Calculated properties

a-SiO₂ with a surface OH coverage of 4.1 per nm², reaction Ru(chd)(CO)3 → Ru(chd)(CO)2* + CO (Ru(chd)(CO)3 = tricarbonyl(1,3-cyclohexadiene)ruthenium) at a full inhibitor layer of trimethoxy(propyl)silane (bound by Si(nPr)(OMe)3 + H* → SiC5H13O2* + CH4O; 2.8 per nm²), less one molecule per cell,, 1.45 nm² supercell
functional: r2SCAN+rVV10
remark: not checked against measurements; an unconfirmed saddle; one patch of a glass that a learned potential made; the slab has a lower form
transition-state energy (relative to the separated reactants): 0.83 eV
activation barrier (from the adsorbed state): 1.55 eV
shift of the transition-state energy by the inhibitor (inhibited less uninhibited surface, each at its best site): -0.04 eV

polar AbA BcB configuration of parallel bilayer WS₂, under +1% biaxial strain, stacking listed bottom to top, anions in uppercase
functional: HSE06 on r2SCAN+rVV10 geometries
remark: not checked against measurements
valence band maximum relative to the vacuum above (at Γ): -5.694 eV
share of the valence band maximum on layer 1 from the bottom: 47 %
share of the valence band maximum on layer 2 from the bottom: 53 %
conduction band minimum relative to the vacuum above (at K): -4.057 eV
share of the conduction band minimum on layer 1 from the bottom: 100 %
share of the conduction band minimum on layer 2 from the bottom: 0.00 %

O vacancy in the vicinity of the a-InGaZnO₄/a-SiO₂ interface (model no. 2), 5.4 Å into the amorphous SiO2 from interface 1, total charge 0, reaction: Si-Si + H2O → Si-OH + H-Si
functional: DFT-HSE06
remark: one path at one site in one model; may include a change elsewhere in the stack; not checked against measurements
energy of the initial state relative to the neutral site alone and H2O in the gas: -0.34 eV
energy of the transition state relative to the neutral site alone and H2O in the gas: 2.13 eV
energy of the final state relative to the neutral site alone and H2O in the gas: -0.32 eV

clean (100) surface of TiN, reaction HfCl4 → HfCl3* + Cl* at a full inhibitor layer of acetylacetone (enol) (bound by Hacac → C5H7O2* + ½ H2; 3.4 per nm²), 1.78 nm² supercell
functional: r2SCAN+rVV10
remark: not checked against measurements; from a constrained structure, not a true saddle
transition-state energy (relative to the separated reactants): 0.21 eV
activation barrier (from the adsorbed state): 0.60 eV
shift of the transition-state energy by the inhibitor (inhibited less uninhibited surface, each at its best site): 2.26 eV

the aqueous cleavage of the Si-N bond of Si(OH)F2-NHSiH3 (a cluster model of silicon nitride) by F⁻, 3 further explicit waters, etchant at 1 mol/L, associative path
functional: r2SCAN-D4/SMD//B3LYP-D4
remark: this method missed its lab check; the change with temperature is unreliable; ωB97M-V's Si-N barriers are far below those from measured etch rates
log10 of the Eyring rate per bond in s⁻¹ (80 °C, 1 mol/L of etchant): 4.6

amorphous In2O3, O atom (bonded to 4 In at 2.14 to 2.30 Å), defect-free, quenched sample 3
functional: LAK on r2SCAN geometries
remark: such values missed their lab check; a learned potential made the glass
quadrupole coupling C_Q of ¹⁷O: -2.28 MHz

As at a Si site of the [001] Σ5 (310) symmetric tilt grain boundary in C1 (CaF2-type) CoSi₂, one solute per 0.89 nm² of boundary area
functional: RPBE
remark: not checked against measurements; the host has moments that may be an artifact; the fracture surfaces are metastable
Rice-Wang change in the work of separation per solute atom (negative if embrittling) (solute at its most stable site on either fracture surface): -1.15 eV

pristine (-111) facet of m-HfO₂, C atom (bonded to O and Mo; one of 5 alike) of intact adsorbed Mo(CO)6, adsorbed at an areal density of 0.76/nm²
functional: r2SCAN ΔSCF on r2SCAN+rVV10 geometries
remark: not checked against measurements
core-level C 1s binding-energy shift (relative to C bonded to O and Mo in gaseous hexacarbonylmolybdenum): -1.46 eV
initial-state part of the C 1s shift (relative to C bonded to O and Mo in gaseous hexacarbonylmolybdenum): -0.49 eV
final-state (screening) part of the C 1s shift (relative to C bonded to O and Mo in gaseous hexacarbonylmolybdenum): -0.97 eV

gas-phase dissociation GeCl3(NEtMe)⁻ → GeCl3⁻ + NEtMe
functional: ωB97M-V//ωB97X-D3(BJ)
remark: not checked against measurements
dissociation energy at 0 K: 0.54 eV

HF₂⁻ attack on Si(GeH₃)F₂–H (molecular model of SiGe) in water with rupture of the Si–H bond, 3 extra explicit H2O, [etchant] = 1 M, associative pathway
functional: r2SCAN-D4/SMD//B3LYP-D4
remark: this method missed its lab check
Gibbs energy barrier at 25 °C (largest rise from the reactants or any minimum reached first): 25.4 kJ/mol
log10 of the Eyring rate per bond in s⁻¹ (25 °C, 1 mol/L of etchant): 8.3

the reaction AlHCl2* → AlCl2* + H* on Rh(111)
functional: harmonic transition-state theory on optB88-vdW//rev-vdW-DF2
remark: the same calculation in rev-vdW-DF2 missed its lab check on barriers
log10 of the backward rate constant in s⁻¹ (300 °C, per site at unit coverages): 12.9
log10 of the reaction probability per collision from the gas (300 °C): 0.0

ZB InP, Au dopant on an In site, spin state with total moment 3 μB for defect charge +1 and 2 μB for defect charge 0
functional: DD-r2SCAN
remark: the spin is unsure; such barriers missed their lab check, and real ones can be far lower
classical capture barrier from the configuration-coordinate curves (hole capture at charge 0): 0.00 eV
Marcus capture barrier (hole capture at charge 0): 0.00 eV